Computed values

r²SCAN gives the (100) surface of MnFe2Al2 (Cmmm) (remark: on (100), next to Al, Fe and Mn) a r2SCAN final-state (FS) energy of N₂ split into neighbouring adsorbates of -2.33 eV.
HSE06 predicts that Sc2SiO5 (C2/c) has a theoretical energy gap of 6.51 eV.
r²SCAN gives monoclinic Rh₂Te₂O₆(TeO₃) (Cc, no. 9) a formation enthalpy of -0.95 eV atom⁻¹.
r²SCAN gives orthorhombic BaBe₂O₃ (Cmcm, no. 63) a crystallographic density D_x of 4.75 g cm⁻³, an energy above the convex hull of competing phases of -7 meV atom⁻¹ and an E_coh of 5.95 eV atom⁻¹.
r2SCANh predicts that hexagonal Sr₃EuSn₁₂O₁₆ (P-6, no. 174) (remark: the magnetic order is undecided) has a magnetic moment per atom of 0.22 μB per atom.
r²SCAN predicts that cubic Sr₃NTe (Pm-3m, no. 221) has a formation enthalpy of -1.07 eV atom⁻¹.
r²SCAN gives rhombohedral Ti₄Hg₂InC₃ (R3m, no. 160) a crystallographic density D_x of 8.43 g cm⁻³, an E_coh of 5.17 eV atom⁻¹ and a density of states at the Fermi energy of 0.353 per eV per atom.
vdW-DF3-opt2 predicts that orthorhombic tungsten sulfoselenide (Pnnm, no. 58) has a V/N of 19.2 A^3/atom.